Calculated properties

When ordered Zn$_{0.5}$Cd$_{0.5}$S$_{0.25}$Se$_{0.25}$Te$_{0.5}$ [Pmm2, no. 25] is calculated with SCAN, the calculated minimum direct energy gap is 0.831 eV. When TaSbO5 [Pm] (+3.6% uniaxial strain along [010]) is calculated with PBE, the calculated minimum direct energy gap is 1.058 eV.